Computed values

formula; space group; system; functional; remark; result
IrRhZnSi; #216; -; r2SCAN; -; "density of states within about 0.2 eV of the Fermi energy 0.436 states/eV per atom; average vF 4.081 10⁵ m/s"
Co2Pt2Ni5; #12; (100) surface plane, 10.2 Å film; HSE06; -; "density of states within about 0.2 eV of the Fermi energy 0.238 states/eV per atom; spin polarisation near the Fermi level -19.01 %; largest local spin magnetic moment μ_spin 2.338 Bohr magnetons"
Rh2Ge; -; slab cut parallel to the (100) plane, about 11 Å thick, with Ir for the outermost Rh; HSE06; -; density of states within about 0.2 eV of the Fermi energy 0.498 states/eV per atom
La5CS4; I4/m; (110) surface, 19.3 Å film; optB88-vdW; -; density of states within about 0.2 eV of the Fermi energy 0.406 states/eV per atom
ZrMoN2; #62; (010) surface plane, 7.6 Å film; vdW-DF3-opt2; -; density of states within about 0.2 eV of the Fermi energy 0.444 states/eV per atom
BaPt2InSn; P21/m; (010) surface, 4.7 Å film; r²SCAN+SOC; -; density of states within about 0.2 eV of the Fermi energy 0.465 states/eV per atom
CaScCu2Ga2; #164; (11-20) surface plane, 8.6 Å film; PBEsol; -; density of states within about 0.2 eV of the Fermi energy 0.797 states/eV per atom
TiNbCAs; #164; (11-20) surface plane, 8.1 Å film; MS0; -; density of states within about 0.2 eV of the Fermi energy 0.335 states/eV per atom
Ti4SnN2O; #187; (11-20) surface plane, 4.6 Å film; LDA; -; density of states within about 0.2 eV of the Fermi energy 0.778 states/eV per atom
NbWMo; #107; (100) surface plane, 11.1 Å film; HSE06; -; density of states within about 0.2 eV of the Fermi energy 0.608 states/eV per atom
Pd2Bi; #36; (010) surface plane, 18.2 Å film; HSE03; -; density of states within about 0.2 eV of the Fermi energy 0.344 states/eV per atom
Ba2CaNbO6; C2/m; -; LDA; -; density of states within about 0.2 eV of the Fermi energy 0.924 states/eV per atom
YbHg2; -; slab cut parallel to the (11-20) plane, about 10 Å thick; PBEsol; doubtful; density of states within about 0.2 eV of the Fermi energy 1.360 states/eV per atom
RuRh4Pt4; #139; -; r²SCAN+SOC; -; density of states within about 0.2 eV of the Fermi energy 1.442 states/eV per atom
Y5Pd4In; #123; -; rev-vdW-DF2; -; density of states within about 0.2 eV of the Fermi energy 0.622 states/eV per atom
WZnAl2; #119; -; HSEsol; -; density of states within about 0.2 eV of the Fermi energy 0.088 states/eV per atom
Ti3Ni3GeSi2; #189; (10-10) surface plane, 21.0 Å film; PBEsol; -; density of states within about 0.2 eV of the Fermi energy 0.710 states/eV per atom
In2Te; P-3m1; (0001) surface, 11.0 Å film; WC; -; density of states within about 0.2 eV of the Fermi energy 0.394 states/eV per atom
Co2Pt2NiAl; #99; (110) surface plane, 3.8 Å film; HSE03; -; "density of states within about 0.2 eV of the Fermi energy 0.296 states/eV per atom; largest local spin magnetic moment μ_spin 2.586 Bohr magnetons"
RhZn2Al6; #189; (10-10) surface plane, 12.3 Å film; PBEsol; -; density of states within about 0.2 eV of the Fermi energy 0.383 states/eV per atom
SrNi2In2; #12; -; HISS; -; density of states within about 0.2 eV of the Fermi energy 0.417 states/eV per atom
TiSi2-type TiGe2; -; -; LDA; -; density of states within about 0.2 eV of the Fermi energy 0.342 states/eV per atom
MgTi2Nb; P4/mmm; (110) surface, 11.7 Å film; PBEsol; -; density of states within about 0.2 eV of the Fermi energy 1.330 states/eV per atom
Nb4ZnSi; #124; (101) surface plane, 3.9 Å film; r2SCAN; -; density of states within about 0.2 eV of the Fermi energy 0.675 states/eV per atom